zinc-blende SiC, F interstitial defect (F_i), 1×10²⁰ cm⁻³ of defects in the +1 charge state, neglecting phonon-carrier scattering by PBEsol (partly with r2SCAN force constants) + T-matrix and Boltzmann transport (remark: the same calculation in r2SCAN missed its lab check on dopants that give free carriers; the defect's scattering is probably a little low; from a small supercell, whose images affect the defect strongly; rough, as an atom is too loosely held to be harmonic) => mean phonon-defect scattering rate at 2 THz (force-constant perturbation only) 0.039 ns⁻¹, mean phonon-defect scattering rate at 3 THz (force-constant perturbation only) 0.27 ns⁻¹, mean phonon-defect scattering rate at 4 THz (force-constant perturbation only) 1.4 ns⁻¹, mean phonon-defect scattering rate at 6 THz (force-constant perturbation only) 60 ns⁻¹, mean phonon-defect scattering rate at 8 THz (force-constant perturbation only) 89 ns⁻¹, mean phonon-defect scattering rate at 12 THz (force-constant perturbation only) 45 ns⁻¹
amorphous In-Ga oxide (In:Ga = 3:1), In atom (bonded to 5 O; 3.66 Å from the defect) at an O vacancy holding one H (charge -1; as H on metal; the missing O was bonded to 1 In and 2 Ga; nearest metals Ga at 1.8 Å, In at 2.0 Å, Ga at 2.7 Å, Ga at 3.0 Å and Ga at 3.5 Å) by LAK on r2SCAN geometries (remark: such values missed their lab check, which had only other elements; a learned potential made the glass; it may ionize in a larger cell; metals trap two of the electrons, and in HSE06 such forms are almost never as stable as charge +1) => nuclear quadrupole interaction constant C_Q(¹¹⁵In) 221 MHz
clean As-terminated Si(001)-(2×1), reaction Sb (adatom) + As (top layer) → Sb (top layer) + As (adatom) (an adatom's exchange into the top layer), 2.36 nm² surface cell by rev-vdW-DF2//r2SCAN+rVV10 (remark: not checked against measurements) => E_rxn 1.12 eV, energy of reaction to the product, lowest-energy site found 0.35 eV
the reaction Hf(NH)Br* → Hf(NH)* + Br* on Hf/N-terminated HfN(100) by r2SCAN+rVV10//rev-vdW-DF2 (remark: the same calculation in rev-vdW-DF2 missed its lab check; the program warned about an electronic state) => E_TS − E_IS, with the adsorbed reactant as initial state 0.91 eV
non-crystalline In-Zn oxide of metal composition In:Zn = 1:3, In atom (neighbours O at 2.05, 2.09, 2.13, 2.31 and 2.45 Å; nearest metal Zn at 2.96 Å; 5.03 Å from the defect) at an O vacancy (charge +1; the missing O was bonded to 2 In and 2 Zn; nearest metals In at 1.8 Å, Zn at 2.3 Å, In at 2.6 Å, Zn at 3.2 Å and Zn at 3.3 Å) by HSE06 on r2SCAN geometries (remark: a learned potential made the glass; it may ionize in a larger cell; this form is never the stable one in HSE06) => s-orbital spin population in the atom's PAW sphere 0.002 electrons, p spin population ρ_p inside the atom's PAW sphere 0.001 electrons, local d spin magnetization in the PAW sphere 0.001 electrons
initially bare monoclinic HfO2(-111), after adsorbing 10.7 HF per nm², 1.31 nm² cell by rev-vdW-DF2//r2SCAN+rVV10 (remark: a rebuilt layer, which a real surface needn't reach) => ΔE_vac vs. the unmodified surface (referenced to the potential deep in the slab) 0.45 eV
uncovered Ru(0001) surface, reaction SiMe3* → SiMe2* + Me* (further dissociation; following SiMe3(NMe2) → SiMe3* + NMe2*; the grafted Si is bonded to three Ru of the surface), 1.01 nm² surface cell by rev-vdW-DF2//r2SCAN+rVV10 (remark: not checked against measurements) => E_rxn -0.20 eV, energy of reaction to the product, lowest-energy site found -0.26 eV
a free-standing (-111) film of 5 cation layers cut from monoclinic (P21/c) ZrO2, at +1.5% biaxial strain, bare by r2SCAN+rVV10 (remark: not checked against measurements) => surface energy per unit area (mean of both faces, relative to the equally strained crystal) 1.41 J/m2, energy relative to the unstrained bulk monoclinic (P21/c) phase 421.0 meV per cation, bulk energy difference ΔE (equally strained parent crystal minus unstrained monoclinic P21/c) 18.4 meV per cation, magnitude of the vacuum-level offset between the two faces 0.00 eV
amorphous phase of In-Ga-Zn-O with 1:2:1 cation stoichiometry, H atom (of a hydroxyl; nearest O at 0.966 and 2.46 Å; its O has Ga at 1.88 Å (which has 4 O), Ga at 2.04 Å (5 O)) at interstitial H (charge -1; as a hydroxyl; nearest metals Ga at 2.5 Å, Ga at 2.6 Å, Ga at 2.9 Å, Ga at 3.0 Å and Zn at 3.2 Å) by LAK on r2SCAN geometries (remark: such values missed their lab check, which had only other elements; a learned potential made the glass; metals trap two of the electrons, and in HSE06 such forms are almost never as stable as charge +1) => ²H NMR quadrupolar coupling parameter C_Q 0.296 MHz, asymmetry parameter η of the electric field gradient tensor 0.08
bare Mo(110) slab, benzaldehyde adsorbed, 1.12 nm² supercell by transition-state theory on optB88-vdW//r2SCAN+rVV10 (remark: not checked against measurements) => E_a(molecular desorption, 250 °C) in the Arrhenius rate law 3.99 eV, log10 of the molecular desorption rate constant in s⁻¹ at 150 °C -27.8, log10 of the molecular desorption rate constant in s⁻¹ at 250 °C -18.7, log10 of the molecular desorption rate constant in s⁻¹ at 350 °C -12.6, log10 of the molecular desorption rate constant in s⁻¹ at 450 °C -8.2
Ti_Hf near the a-HfO2/a-SiO2 interface, d = 0.4 Å from interface 2 into a-HfO2, local coordination 7 × O by HISS (remark: one site in one model; a metastable level in HSE06; the glass itself may hold the carrier; includes a wider rearrangement of the stack; not converged with the cell's size; the same calculation in HSE06 missed its lab check) => -2/-3 trap level above the valence band edge of amorphous HfO2 5.53 eV
amorphous In-Ga oxide (In:Ga = 1:1), In atom (bonded to 6 O at 2.07 to 2.59 Å), defect-free, quenched sample 2 by HSE06 on r2SCAN geometries (remark: such values missed their lab check, which had only other elements; a learned potential made the glass) => nuclear quadrupole interaction constant C_Q(¹¹⁵In) -257 MHz
bare TiN(100), reaction RuCp2 → C10H9Ru* + H* (by C-H scission, on the surface's metal atoms; RuCp2 = bis(cyclopentadienyl)ruthenium) at a full inhibitor layer of ethanol (bound by EtOH → C2H5O* + ½ H2; 6.7 per nm²), 1.78 nm² cell by optB88-vdW//r2SCAN+rVV10 (remark: not checked against measurements; from a constrained structure, not a true saddle) => transition-state level, with the zero of energy at the separated reactants 2.80 eV, reaction barrier from the adsorbed state 3.41 eV, shift of the transition-state energy by the inhibitor, inhibited less uninhibited surface, each at its best site 2.12 eV
non-crystalline Ga-Zn oxide of metal composition Ga:Zn = 1:1, Zn atom (bonded to 4 O; 3.39 Å from the defect) at interstitial H (charge -1; as H on metal; nearest metals Ga at 1.6 Å, Ga at 2.2 Å, Ga at 3.0 Å, Zn at 3.1 Å and Zn at 3.3 Å) by r2SCAN (remark: such values missed their lab check; a learned potential made the glass; usually not the lowest form at this charge) => ⁶⁷Zn quadrupole coupling C_Q (eQV_zz/h) -22.1 MHz, asymmetry parameter η of the electric field gradient tensor 0.43
gas-phase dissociative electron attachment e⁻ + GaMe2(tBu) → GaMe2 + tBu⁻ by r2SCAN-D4//ωB97X-D3(BJ) (remark: not checked against measurements) => thermochemical threshold at 0 K 2.65 eV
perovskite SrSnO3, (001) film at +2% biaxial strain, space group Pnma, pseudocubic axes a ≤ b by PBEsol on r2SCAN+rVV10 geometries (remark: not checked against measurements) => average a-axis dynamical effective charge of oxygen -2.30 e, site-averaged b-axis Born effective charge of oxygen -2.30 e, average Born effective charge of O along the c axis -2.23 e
polar o-ZrO2 co-doped with cation-site Nb (3.12%) and anion-site N (1.56%), zero stress, single Zr31NbO63N SQS, single domain, axis 1 ∥ long axis, axis 3 ∥ P (fluorite reference) by HSE06 (remark: not checked against measurements) => second-order elastic constant C44 89 GPa, second-order elastic constant C55 82 GPa, second-order elastic constant C66 120 GPa
hexagonal GaN, defect pair of a N self-interstitial and a H interstitial defect (N_i–H_i), lowest formation energy configuration for each q by HSE06 (remark: not checked against measurements) => charge-state transition level (+/0) referenced to the VBM 1.71 eV, pressure coefficient of the energy separation from the VBM up to the (+1/0) level -4 meV/GPa, d[E_C − ε(+1/0)]/dP 42 meV/GPa
lanthanum-doped Hf0.5Zr0.5O2 in the polar Pca2_1 phase, La on 6.25% of cation sites with compensating V_O on 1.56% of O sites, ε_biax = -3%, (001) film, one Hf15Zr15La2O63 SQS, monodomain, axes: 1 long, 3 along P (P = 0 in fluorite) by r2SCAN+rVV10 (remark: not checked against measurements) => piezoelectric constant e31 -0.52 C/m2, piezoelectric constant e32 -1.65 C/m2, piezoelectric constant e15 0.03 C/m2, piezoelectric constant e24 0.77 C/m2
aqueous Ti(OH)3-OTi(OH)3 + H2PO4⁻ reaction (Ti–O cleavage, TiO2 cluster model), 3 further explicit waters, etchant at 1 mol/L, a second alternative to the lowest path found, a path on which the metal first binds the new group by ωB97M-V/SMD//B3LYP-D4 (remark: this method missed its lab check; the metal has fewer neighbors than in many solids, so may react far more easily than its film; the metal may hold too few waters; ωB97M-V's barriers on metals are below measured ones; forms with a further bridge, which can be much lower, were left out) => Gibbs free energy barrier at 25 °C (largest rise from the reactants or any preceding minimum) 63.2 kJ/mol
α-cristobalite SiO2(101) with 4.9 single silanols per nm², band of the torsion of OH bonded to Si (the 3rd highest in wavenumber of 3 such; one mode per cell) at the reacting site after the step O-H* + SiMe2(NMe2)2 → O-SiMe(NMe2)2* + CH4, 1.6 nm² cell by PBEsol (remark: not checked against measurements; the product may have lower forms; less sure, as it couples to atoms that were held; rough, from few k-points) => infrared intensity per cell, sum of the two in-plane polarizations 140 km/mol
IrF3 adsorbed on the Ir(111) surface by detailed balance with unit sticking on r2SCAN+rVV10//rev-vdW-DF2 (remark: the same calculation in rev-vdW-DF2 missed its lab check on binding energies) => log10 k_des (s⁻¹) at 200 °C -29.5, log10 k_des (s⁻¹) at 300 °C -21.2, log10 k_des (s⁻¹) at 400 °C -15.4
bixbyite In2O3 in Ia-3, Cr on In's site, charge 0, spin 3/2, on the In site with 6 O at a mean 2.18 Å, about S6 symmetry, nucleus: In with 6 O at 2.13 to 2.23 Å, 3.31 Å from the atom with the most spin, mean of 6 alike by DD-PBE0 on HSE06 geometries (remark: the isotropic part lacks core polarization) => isotropic hyperfine coupling constant a_iso for ¹¹⁵In 38.3 MHz, axial hyperfine parameter b for indium-115 (with A∥ = a + 2b) 1.08 MHz
BBr adsorbed on the W(110) surface by r2SCAN+rVV10//rev-vdW-DF2 (remark: the same calculation in rev-vdW-DF2 missed its lab check) => ΔE_form with BH3, HBr and H2 gases as the energy reference -2.85 eV
gas-phase reaction V(iPr)4 → VH(iPr)3 + propene by PBE0-D3(BJ) (remark: not checked against measurements) => ΔrH(298 K) 124.8 kJ/mol, reaction entropy ΔS_r (298 K, 1 bar) 169 J/(mol K)
monoclinic (P21/c) Hf0.5Zr0.5O2 with Al on 6.25% of the cation sites, Sc on 6.25% of the cation sites and compensating vacancies on 3.12% of the O sites, stress-free, one quasi-random Hf14Zr14Al2Sc2O62 cell by HSE06 on r2SCAN+rVV10 geometries (remark: not checked against measurements; a more distorted form of the stress-free polar phase is lower) => ΔE_HOMO relative to the polar Pca2_1 phase, aligned at the anions -0.04 eV, ΔE_C relative to the polar Pca21 phase (aligned at the anions) 0.12 eV
ZnInGaO4 in R3m, Cr on Ga's site, ordered model, charge +1, 2 unpaired electrons, no free-carrier scattering, averaged over directions by HSE06 (partly with r2SCAN force constants) + T-matrix and Boltzmann transport (remark: the same calculation in r2SCAN missed its lab check on dopants that give free carriers; the defect's scattering is probably a little low; leaves out scattering by the defect's spin or reorientation; the real, disordered material conducts heat much less well) => concentration of defects at which the phonon thermal conductivity at 300 K falls by 10% 2.9e+20 cm⁻³
substitutional C on one Sc site 2.6 Å below the Sc-terminated ScSi(010) surface, axes c < a < b, C relaxes off the site by r2SCAN+rVV10 on rescaled rev-vdW-DF2 geometries (remark: the same calculation in rev-vdW-DF2 missed its lab check on pure metals; run without spin, though it may be magnetic; metastable, as the impurity lies lower away from the site; reference state: run without spin, though it may be magnetic; reference state: metastable, as the impurity lies lower away from the site) => E_segr from a like site at 4.8 Å depth to this site (negative if exothermic) -0.36 eV
the gas-phase dissociation InF3(PMe3) → InF3 + PMe3 by ωB97M-V//ωB97X-D3(BJ) (remark: not checked against measurements) => bond dissociation energy at 0 K 1.61 eV
ScF3 (100) facet at its site of sixfold coordination, reaction Sc(CH3)2* + F* + CH4(g) → Sc(CH3)3* + HF(g) at a top Sc atom (originally bonded to 6 F), 1.62 nm² surface cell by RPBE//r2SCAN+rVV10 (remark: not checked against measurements) => ligand-uptake reaction energy 3.29 eV
amorphous phase of In-Ga-Zn-O with 1:3:6 cation stoichiometry, H atom (neighbours Zn at 1.69 Å (which has 3 O), Zn at 1.70 Å (3 O); nearest O at 2.54 and 2.56 Å) at interstitial H (charge -1; as H on metal; nearest metals Zn at 1.7 Å, Zn at 1.7 Å, Ga at 2.6 Å, Zn at 2.7 Å and Ga at 3.0 Å) by LAK on r2SCAN geometries (remark: such values missed their lab check, which had only other elements; a learned potential made the glass; usually not the lowest form at this charge) => ²H NMR quadrupolar coupling parameter C_Q 0.053 MHz, asymmetry parameter η of the electric field gradient tensor 0.50
amorphous phase of In-Ga-Zn-O with 4:1:1 cation stoichiometry, In atom (neighbours O at 2.10, 2.12, 2.17, 2.18, 2.18 and 2.35 Å; nearest metal In at 3.03 Å), pristine, quenched model 3 by HSE06 ΔSCF on r2SCAN geometries (remark: not checked against measurements; a learned potential made the glass) => In 3d core-level binding energy shift relative to the In average in the defect-free film -0.11 eV